Calculated properties

Formula  Symmetry  System  Method  Remark  Principal component of A(¹⁷O) with the smallest absolute value [MHz]  Principal component of A(¹⁷O) with the second-largest magnitude [MHz]  ¹⁷O A-tensor eigenvalue of largest magnitude [MHz]  Core contribution to the ¹⁷O Fermi contact term [MHz]
alpha-Al2O3  R-3c  Rh_{Al} center, charge -1, spin 1/2, about C1 symmetry, nucleus: O with 3 Al at 1.82 to 1.98 Å and 1 Rh at 2.07 Å, 2.07 Å from the atom with the most spin  HSE06  -  -10.8  -11.0  -18.7  1.21
monoclinic HfO2  P21/c  Ca on Hf's site next to interstitial Li, charge 0, spin 1/2, about C1 symmetry, nucleus: O with 3 Hf at 2.11 to 2.15 Å and 1 O at 2.29 Å, 2.29 Å from the atom with the most spin  HSE06  this charge is never the stable one  4.75  5.77  -182  53.3